alpha-alumina, interstitial C atom (C$_{\mathrm{i}}$), charge +3, spin 1/2, about C1 symmetry, nucleus: Al with 6 O at 1.75 to 2.17 Å, 2.43 Å from the atom with the most spin by DD-PBE0 on HSE06 geometries (remark: a lower, rearranged state exists; the isotropic part lacks core polarization) → a$_{iso}$(²⁷Al) 15.2 MHz, axial hyperfine coupling constant b of ²⁷Al with A∥ = a + 2b 1.36 MHz